Calculated properties

(100)-oriented MgO with a clean surface, reaction MgCl2* + NH3(g) → MgCl2(NH3)* at a top Mg atom (originally bonded to 5 O), A = 1.41 nm² per surface cell
functional: HSE06-D3(BJ)//r2SCAN+rVV10
remark: not checked against measurements; a state may be metastable
reaction energy of ligand uptake: -0.85 eV

surface-chlorinated monoclinic HfO2(-111) (Cl coverage: 9.2 atoms/nm²), reaction Hf* + en(g) → Hf(en)* (en = ethylenediamine) at a top Hf atom (originally bonded to 4 O and 3 Cl), A = 1.31 nm² per surface cell
functional: r2SCAN+rVV10
remark: not checked against measurements; includes the strain of a crowded layer; may include a rearrangement of the surface
reaction energy of ligand uptake: -2.38 eV

adsorbate-free rutile-type SnO2(110), reaction Sn* + CH3COOH(g) → Sn(CH3COO)* + H* (on O) at a top Sn atom (originally bonded to 5 O), A = 1.29 nm² per surface cell
functional: r2SCAN+rVV10
remark: not checked against measurements; sensitive to the slab's thickness
reaction energy of ligand uptake: -3.18 eV

fluorinated bixbyite In2O3(111), with 3.4 F per nm², reaction In(HCOO)2* + F* + HCOOH(g) → In(HCOO)3* + HF(g) at a top In atom (originally bonded to 3 O and 3 F), 1.78 nm² cell
functional: HSE06-D3(BJ)//r2SCAN+rVV10
remark: not checked against measurements; a state may be metastable
reaction energy of ligand uptake: -0.04 eV

fluorine-terminated bixbyite-type Y2O3(111) with a F surface density of 3.1 nm⁻², reaction Y(CH3)2* + F* + CH4(g) → Y(CH3)3* + HF(g) at a top Y atom (originally bonded to 3 O and 3 F), A = 1.94 nm² per surface cell
functional: rev-vdW-DF2//r2SCAN+rVV10
remark: not checked against measurements; a state may be metastable
reaction energy of ligand uptake: 3.05 eV

fluorinated α-Al2O3(0001), with 15.3 F per nm², reaction Al* + F* + CH3OH(g) → Al(OCH3)* + HF(g) at a top Al atom (originally bonded to 3 O and 3 F), 1.37 nm² cell
functional: HSE06-D3(BJ)//r2SCAN+rVV10
remark: not checked against measurements
reaction energy of ligand uptake: 0.08 eV

bare CaO(100), reaction Ca* + Hacac(g) → Ca(acac)* + H* (on O) at a top Ca atom (originally bonded to 5 O), 1.37 nm² cell
functional: r2SCAN+rVV10
remark: not checked against measurements
reaction energy of ligand uptake: -2.23 eV

clean (010) facet of β-Ga2O3, reaction GaCl3(CO)* + CO(g) → GaCl3(CO)2* at a top Ga atom (originally bonded to 3 O), A = 1.37 nm² per surface cell
functional: r2SCAN+rVV10
remark: not checked against measurements; a state may be metastable; the surface is metastable, as it has a lower form
reaction energy of ligand uptake: -0.55 eV